[rev-vdW-DF2] α-cristobalite SiO2(101) with a single-silanol density of 4.9 nm⁻², band of the antisymmetric Hf-Cl stretch of Cl bonded to Hf (one mode per cell) at the reacting site after the step Zr-O-H* + HfCl4 → Zr-O-HfCl3* + HCl (earlier: ZrCl4 binds at O-H and loses Cl as HCl, then H2O replaces the grafted group's Cl with OH, releasing HCl (three times)), simulation cell of 1.6 nm² (remark: such values missed their lab check in r2SCAN+rVV10; the product may have lower forms; less sure, as it couples to atoms that were held): wave number (harmonic) = 302 1/cm